formula & system & functional & remark & result \\
\hline
amorphous InGaZnO4 of low density (5.53 g/cm³) & H atom (neighbours Zn at 1.61 Å (which has 3 O), In at 2.13 Å (4 O); nearest O at 2.50 and 2.81 Å) at an O vacancy with one H 2.6 Å away (charge 0; as H on metal; the missing O was bonded to 1 Ga and 3 Zn; the metals nearest to the vacant site are Ga at 2.0 Å, Zn at 2.3 Å, Zn at 2.6 Å, Zn at 2.8 Å and Zn at 3.3 Å) & LAK on r2SCAN geometries & a learned potential made the glass; the structure isn't a minimum in HSE06; it may ionize in a larger cell; this form is never the stable one in HSE06 & spin-up minus spin-down s-electron count in the atomic PAW sphere 0.006 electrons \\
amorphous Ga-Zn mixed oxide with a molar Ga-to-Zn ratio of 1:5 & Zn atom (neighbours O at 1.94, 1.96, 2.00 and 2.09 Å; nearest metal Ga at 2.86 Å; 4.67 Å from the defect) at an O vacancy with one H 2.4 Å away (charge 0; as H on metal; the missing O was bonded to 1 Ga and 3 Zn; the metals nearest to the vacant site are Ga at 1.7 Å, Zn at 2.1 Å, Zn at 2.1 Å, Zn at 2.5 Å and Ga at 3.2 Å) & LAK on r2SCAN geometries & a learned potential made the glass; this form is never the stable one in HSE06 & spin-up minus spin-down s-electron count in the atomic PAW sphere 0.001 electrons; p-projected spin density integrated over the atomic PAW sphere 0.001 electrons; spin-up minus spin-down d occupation in the atom's PAW sphere 0.001 electrons \\